Computed values

Calculations on CsCuNpTe3 (Cmcm, #63) with r2SCAN+rVV10 yield a centre of gravity of the occupied Np 5f states with respect to the top of the valence band of -0.91 eV, a number of electrons in occupied 5s states per Te atom of 1.7, a centre of gravity of the occupied Te 5s states with respect to the top of the valence band of -10.46 eV, a number of electrons in occupied 5p states per Te atom of 4.6 and a centre of gravity of the occupied Te 5p states with respect to the top of the valence band of -1.95 eV.

With r²SCAN, we obtain for TbPtSb (F-43m) a rigidity modulus of 52.7 GPa, a Young modulus of 136 GPa, a lateral contraction ratio ν of 0.29, a mass density of 11 g/cm³, an incompressibility K of 109 GPa and a universal anisotropy of 0.00.

With r2SCAN+rVV10, we obtain for Br3ClCuRb2 (Immm, #71) a spontaneous magnetization of 0.049 T and a spin polarisation at the Fermi level of -49 %.

With r2SCAN+U+rVV10, we obtain for CsYNiCl6 (P312) an average volume per atom of 32.0 Å³ per atom.

Calculations on EuGe2KO6 (C2/c, #15) with r²SCAN yield an effective electron mass in the b direction of 36 m₀.

With r2SCAN+rVV10, we obtain for Ba2S6TaY (R-3m, #166) a formation energy from the elements of -1.97 eV/atom.

Calculations on Al3C3Ta2Zr4 (C2/c, #15) with r²SCAN yield a formation energy from the elements of -0.73 eV/atom.

With r²SCAN, we obtain for Co2N2Sr (Ibam, #72) a volume scaling exponent of the magnetic moment of 4.36 and an incompressibility K of 82.9 GPa.

With r²SCAN, we obtain for Ca2Ni9Ga (Cmmm) a resistivity–mean free path product along the worst axis of 16.0 ×10⁻¹⁶ Ω m² and a transport spin polarization P_t of 24 %.

Calculations on F2Sn (Cc, #9) with r2SCAN+rVV10 yield an energy above hull (E_hull) of 38 meV atom⁻¹, an E_coh per atom of 4.15 eV/atom, a mass density of 5.08 g/cm³ and a formation energy per atom including spin-orbit coupling of -2.396 eV/atom. In the lab, F2Sn (C2/c) shows a cohesive energy of 3.81 eV per atom (heats of formation). In the lab, F2Sn (monoclinic, C2/c) shows a density of 4.875 g/cm³ (single crystal, 293 K, X-ray) and a formation enthalpy of -649 kJ/mol.

With r²SCAN, we obtain for Hf (Fmm2, #42) a Fermi-level density of states of 1.23 per eV per atom.

Calculations on KRb2Se4U (P2/m, #10) with r2SCAN+rVV10 yield a hole effective mass along the b axis of 1.1 m₀, a m_h at 3° to [001] of 1.3 m₀ and a hole effective mass at 3° from the normal to the bc plane of 1.8 m₀.